First-principles data

Ni₅Ge (space group No. 67) was studied in DFT (PBEsol), where its formation energy equals -0.2 eV per atom.